Calculated properties

crystal  symmetry  system  method  remark  highest zone-center phonon [cm⁻¹]
ordered PtSi₀.₇₅Ge₀.₂₅  Pm  uniaxial [001] strain of -2%  PBEsol  without LO-TO splitting  401
HgPb₃Se₂Te₂  P3m1  -  rev-vdW-DF2  without LO-TO splitting  155